Simulation summary

## monoclinic Pt2PaGd in P21/m
r2SCAN results
remark: the magnetic order is undecided
largest local moment: 7.08 μB
μ0M: 0.97 T
abs((N_↑ − N_↓)/(N_↑ + N_↓)) at EF: 0.0 %
energetic preference for ferromagnetism over the lowest-lying alternative ordering: 3 meV per magnetic atom

## rhombohedral NiPbO3 in R3c
HSE06 results
largest local moment: 1.70 μB
μ0M: 0.00 T
energetic preference for ferromagnetism over the lowest-lying alternative ordering: -35 meV per magnetic atom

## Rb3Mo2HBr8 in Cm
r2SCAN+U+rVV10 results
largest local moment: 1.39 μB
μ0M: 0.00 T

## monoclinic Fe3Ni2F10 in C2/m
r2SCAN+U results
largest local moment: 3.51 μB
μ0M: 0.54 T
energetic preference for ferromagnetism over the lowest-lying alternative ordering: -21.8 meV per magnetic atom

## orthorhombic Mn2F5 in Cmcm
r2SCAN+U results
largest local moment: 4.07 μB
μ0M: 0.00 T
energetic preference for ferromagnetism over the lowest-lying alternative ordering: -8 meV per magnetic atom

## tetragonal Ni2Sr3O6 in I4/mmm
r2SCAN+U results
remark: the magnetic order is undecided
largest local moment: 1.14 μB
μ0M: 0.00 T
abs((N_↑ − N_↓)/(N_↑ + N_↓)) at EF: 0.0 %
energetic preference for ferromagnetism over the lowest-lying alternative ordering: -2.2 meV per magnetic atom

## monoclinic RuSrSiO5 in C2/c
r2SCAN results
largest local moment: 0.80 μB
μ0M: 0.00 T
energetic preference for ferromagnetism over the lowest-lying alternative ordering: -155.5 meV per magnetic atom

## tetragonal ThGd2O2S3 in I4mm
r2SCAN results
largest local moment: 6.95 μB
μ0M: 0.00 T
energetic preference for ferromagnetism over the lowest-lying alternative ordering: -2 meV per magnetic atom

## orthorhombic FeMnTl3S4 in Cmm2
r2SCAN results
largest local moment: 3.75 μB
μ0M: 0.00 T

## tetragonal CuCs3O4 in I-42m
r2SCAN results
largest local moment: 1.10 μB
μ0M: 0.24 T
abs((N_↑ − N_↓)/(N_↑ + N_↓)) at EF: 100 %
energetic preference for ferromagnetism over the lowest-lying alternative ordering: 9 meV per magnetic atom

## triclinic WFeCl6 in P1
r2SCAN+U+rVV10 results
largest local moment: 3.57 μB
μ0M: 0.00 T
energetic preference for ferromagnetism over the lowest-lying alternative ordering: -6 meV per magnetic atom

## orthorhombic BiNi in Ibam
r2SCAN+rVV10 results
remark: the magnetic order is undecided
largest local moment: 0.42 μB
μ0M: 0.00 T
abs((N_↑ − N_↓)/(N_↑ + N_↓)) at EF: 0.0 %
energetic preference for ferromagnetism over the lowest-lying alternative ordering: -3 meV per magnetic atom